According to DFT-PBEsol, Sc$_{3}$Ru$_{2}$Co (space group Cmmm) has an E$_{f}$ of -0.46 eV per atom.
At the r²SCAN+SOC level, the N$_{P}$ defect (site 5 of 6) in TaNb$_{3}$AsP$_{3}$ (space group Cm) (1 in 12) shows an electronic density of states near the Fermi level (within about 0.4 eV) of 0.213 states/eV per atom.
According to r²SCAN+D3(BJ)-ATM, the neutral v$_{In}$ defect (site 5 of 7) in In$_{7}$AlP$_{4}$As$_{4}$ (space group Pm) (32-atom cell, from the pure elements) (remark: doubtful: a missing or small moment may come from starting with too little spin, or none) has a ΔE$_{f}$ of 4.12 eV.
At the SevenNet-l3i5 (machine-learned potential) level, the (010) surface of Gd2B3C2 (space group Cmmm) (13.6 Å film) shows a surface energy γ of 2.61 J m-2.
According to DFT (r2SCAN), the neutral v$_{Ti}$ defect (8-fold site) in Ti$_{2}$Pd$_{2}$Ni$_{2}$InAl (space group P$\bar{4}$m2) (32-atom cell) has an electronic density of states near the Fermi level (within about 0.4 eV) of 0.696 states/eV per atom.
According to hybrid DFT (HSE06), the (110) surface of MgLaYAl (space group F-43m) (10.6 Å film) has an electronic density of states near the Fermi level (within about 0.2 eV) of 0.520 states/eV per atom.
At the PBEsol+D3(BJ) level, Sn substituting for Al in In5AlP4As2 (space group Pm) (1 in 4) (remark: doubtful: it includes the strain energy of another functional's geometry) shows a substitutional energy of 1.50 eV.
At the hybrid DFT (HSE06) level, the Ga$_{Ge}$ defect (6-fold site) in Sn$_{2}$Ge$_{3}$STe$_{4}$ (space group Cm) (1 in 9) shows a substitutional energy of -0.04 eV.
According to MACE-MPA-0+D3(BJ) (machine-learned potential), MgCd$_{4}$Te$_{5}$ (space group R3m) has a lowest zone-center optical phonon frequency (negative if imaginary) of 18.22 cm^-1.
At the DFT (r2SCAN) level, the neutral v$_{La}$ defect (15-fold site) in La$_{3}$Pd (space group Cmcm) (24-atom cell) shows an electronic density of states near the Fermi level (within about 0.4 eV) of 1.289 states/eV per atom.
According to r²SCAN+SOC, the neutral Ga$_{Mg}$ defect in MgLaCuGa (space group F$\bar{4}$3m) (32-atom cell, from the pure elements) has a ΔE$_{f}$ of 0.23 eV.
At the PET-OMat-S+D3(BJ) (machine-learned potential) level, AlIn$_{3}$Br$_{12}$ (space group C2) shows an E$_{f}$ of -1.19 eV per atom.